Computed values

* intermediate minimum on the reaction profile for Al–As scission by OH⁻ in the water-solvated AlAs model cluster AlCl2(H2O)-AsH2, 3 further explicit waters, etchant at 1 mol/L, hydrolysis; at this point: with the bond broken and no new group other than water on the metal: B3LYP-D4/C-PCM Al-As distance (bond to the leaving group) 4.371 Å
* second reaction intermediate (IM2) in the aqueous-phase Al–As scission of the AlAs model cluster AlCl2(H2O)-AsH2 by H3PO4, 3 further explicit waters, etchant at 1 mol/L, a path on which the metal first binds the new group; at this point: with the bond whole and a new group other than water on the metal: B3LYP-D4/C-PCM Al-As distance (bond to the leaving group) 2.727 Å